Computed values

At the r2SCAN level, S1 Zr2 (11$\bar{2}$0) in P$\bar{3}$m1 (film 14.1 angstroms in thickness) shows a density of states within about 0.2 eV of the Fermi level of 0.597 states/eV per atom.